Simulation summary

* BaPbHfNbO6 (F-43m): DFT (r2SCAN) (remark: doubtful: the cell and its end members may not have kept one structure) energy of mixing from Ba2HfNbO6 and Pb2HfNbO6 in the Fm-3m structure 1.679 meV/atom